| Formula | System | Functional | Remark | Result |
|---|---|---|---|---|
| aminated m-HfO2(001) slab carrying bridge-bonded NH2 (3.8 nm⁻²) and bridge-bonded OH (3.8 nm⁻²) | HfCl4 adsorbed on a full inhibitor layer of aniline (bound by aniline + NH2* → C6H6N* + NH3; 3.8 per nm²), less one molecule per cell,, 1.06 nm² cell | transition-state theory on r2SCAN+rVV10 | not checked against measurements; the slab has a lower form; with estimated vibrations | Arrhenius activation energy of molecular desorption (250 °C) 1.97 eV; log10 of the prefactor of molecular desorption in s⁻¹ (250 °C) 18.3; log10 of the rate constant of molecular desorption in s⁻¹ (150 °C) -5.2; log10 of the rate constant of molecular desorption in s⁻¹ (250 °C) -0.7; log10 of the rate constant of molecular desorption in s⁻¹ (350 °C) 2.3 |
| clean Cu(100) surface | reaction MoCl5 → MoCl4* + Cl*, 1.01 nm² cell, gas at 10 Pa | transition-state theory on optB88-vdW//r2SCAN+rVV10 | r2SCAN+rVV10 missed its lab check on sticking probabilities; the saddle may be that of another motion | Arrhenius activation energy of the reaction from the adsorbed state (250 °C) 0.23 eV; log10 of the rate constant of the reaction from the adsorbed state in s⁻¹ (250 °C) 10.6; log10 of the reverse rate constant in s⁻¹ (250 °C) 8.0; log10 of the forward rate per site in s⁻¹, ignoring the reverse reaction (250 °C) 4.1 |
| Mo(110)-(2×1)-O (0.5 ML, threefold hollow sites) | reaction MoO2Cl2 → MoOCl2* + O*, 1.12 nm² cell | r2SCAN+rVV10 | this method missed its lab check on barriers; a bond of the adsorbed molecule is much longer than in the gas; a higher saddle may lie on the way | activation barrier (from the adsorbed state) 0.35 eV |
| clean W(110) surface | reaction MoO2Cl2 → MoO2Cl* + Cl* at a full inhibitor layer of butanethiol (bound by BuSH → C4H9S* + ½ H2; 6.1 per nm²), less one molecule per cell,, 1.48 nm² cell, gas at 10 Pa | transition-state theory on optB88-vdW//r2SCAN+rVV10 | not checked against measurements; from a constrained structure, not a true saddle; the adsorbed precursor is ionized, so this holds only at about one per cell; the inhibitors move aside, over an unknown barrier; the reference layer relaxed to a lower form; the top may be a constrained point on the way into the layer; with estimated vibrations | log10 of the rate constant of the reaction from the adsorbed state in s⁻¹ (400 °C) 11.0 |
| methylated amorphous SiO2 as a model for SiOCH, with 2.8 Si–CH3 nm⁻² and 1.4 OH nm⁻² | reaction O-H* + Mn(iPr-amd)2 → O-Mn(iPr-amd)* + HiPr-amd (Mn(iPr-amd)2 = bis(N,N'-diisopropylacetamidinato)manganese), 1.45 nm² cell, gas at 10 Pa | transition-state theory on rev-vdW-DF2//r2SCAN+rVV10 | this method missed its lab check on sticking probabilities; an upper limit; no saddle was found; one patch of a glass that a learned potential made; the slab may have a lower form | log10 of the reaction probability per collision (250 °C) 0.0 |
| clean Pt(111) surface | reaction Ru(tmm)(CO)3 → Ru(tmm)(CO)2* + CO* (Ru(tmm)(CO)3 = tricarbonyl(trimethylenemethane)ruthenium) at a full inhibitor layer of 3-hexyne (bound by hexyne → C6H9* + ½ H2; 3.0 per nm²), less one molecule per cell,, 1.67 nm² cell | optB88-vdW//r2SCAN+rVV10 | not checked against measurements | reaction energy (from the separated reactants to the adsorbed products) -0.97 eV |
| rutile SnO2(110), hydroxylated (terminal OH: 4.7 nm⁻², bridging OH: 4.7 nm⁻²) | reaction O-[C3H9Si]* + Ru(EtCp)2 → O-Ru(EtCp)* + [C3H9Si]EtCp (Ru(EtCp)2 = bis(ethylcyclopentadienyl)ruthenium) at a full inhibitor layer of (dimethylamino)trimethylsilane (bound by SiMe3(NMe2) + H* → SiC3H9* + C2H7N; 2.3 per nm²), less one molecule per cell,, 1.29 nm² cell | r2SCAN+rVV10 | not checked against measurements; a higher saddle may lie on the way; from a constrained structure, not a true saddle; may be too low, as electrons probably enter the slab's coarsely sampled conduction band; sensitive to the slab's thickness; the true top may be higher | transition-state energy (relative to the separated reactants) 2.79 eV |
| hydroxylated ZrO2(-111) in the monoclinic phase, with 4.5 bridging OH/nm² | reaction O-H* + Ru(EtCp)(NC4H4) → O-Ru(NC4H4)* + EtCpH (Ru(EtCp)(NC4H4) = (ethylcyclopentadienyl)(pyrrolyl)ruthenium), 1.33 nm² cell, gas at 10 Pa | transition-state theory on r2SCAN+rVV10 | this method missed its lab check on sticking probabilities; a higher saddle may lie on the way; an upper limit | log10 of the net rate per site in s⁻¹, ignoring competing reactions (150 °C) -12.6; log10 of the net rate per site in s⁻¹, ignoring competing reactions (250 °C) -6.7; log10 of the net rate per site in s⁻¹, ignoring competing reactions (350 °C) -4.7; log10 of the net rate per site in s⁻¹, ignoring competing reactions (450 °C) -3.9 |
| model native oxide of Mo: a-MoO3, 4.1 OH nm⁻² | reaction [C2H5O]* + HfCl4 → Cl* + [C2H5O]HfCl3 at a full inhibitor layer of ethanol (bound by EtOH + OH* → C2H5O* + H2O; 3.4 per nm²), 1.46 nm² cell, gas at 10 Pa | transition-state theory on optB88-vdW//r2SCAN+rVV10 | not checked against measurements; from a constrained structure, not a true saddle; one patch of a glass that a learned potential made; with estimated vibrations | Arrhenius activation energy of the reaction from the adsorbed state (250 °C) 1.09 eV; log10 of the rate constant of the reaction from the adsorbed state in s⁻¹ (250 °C) 2.6; log10 of the reverse rate constant in s⁻¹ (250 °C) 9.2; log10 of the reaction probability per collision (250 °C) -0.1 |
| bare Pt(111) surface relative to amorphous SiO2 with 4.1 OH nm⁻² | initial uptake of (2,4-dimethylpentadienyl)(ethylcyclopentadienyl)ruthenium with no inhibitor, precursor at 10 Pa | transition-state theory on rev-vdW-DF2//r2SCAN+rVV10 (no better than guessing on published processes) | this method missed its lab check on sticking probabilities; first steps on ideal surfaces, not a film's selectivity; one patch of a glass that a learned potential made; the limits are for a further step that takes 1 s or no time; the slab has a lower form; this approach missed its lab check on selectivity; uptake on Pt(111) may be too high; uptake on SiO2 is rough | lower limit of log10 of the uptake rate on Pt(111) over that on SiO2 (150 °C) 0.1; upper limit of log10 of the uptake rate on Pt(111) over that on SiO2 (150 °C) 9.6 |
| amorphous Al2O3 with 7.2 OH/nm² | reaction [C6H5N]H* + MoO2(acac)2 → [C6H5N]MoO2(acac)* + Hacac (MoO2(acac)2 = bis(acetylacetonato)dioxomolybdenum) at a full inhibitor layer of aniline (bound by aniline + OH* → C6H6N* + H2O; 4.5 per nm²), less one molecule per cell,, 1.11 nm² cell, gas at 10 Pa | transition-state theory on rev-vdW-DF2//r2SCAN+rVV10 | not checked against measurements; crowded by its periodic images; one patch of a glass that a learned potential made; the slab has a lower form; with estimated vibrations | Arrhenius activation energy of the reaction from the adsorbed state (250 °C) 1.59 eV; log10 of the rate constant of the reaction from the adsorbed state in s⁻¹ (250 °C) -5.0 |
| a-Ta2O5 (4.7 OH nm⁻²) bearing O-Mo(C6H6)(C6H6·H)* from O-H* + Mo(C6H6)2 → O-Mo(C6H6)(C6H6·H)* | reaction Mo(C6H6)(C6H6·H)* + H2 → MoH(C6H6)(C6H6·H)* + H* (with that H on an atom that held the fragment), 1.27 nm² cell, gas at 10 Pa | transition-state theory on HSE06-D3(BJ)//r2SCAN+rVV10 | not checked against measurements; a lower path may exist; its electronic state is in doubt; one patch of a glass that a learned potential made; the slab has a lower form; with estimated vibrations | log10 of the rate constant of the reaction from the adsorbed state in s⁻¹ (250 °C) -1.2 |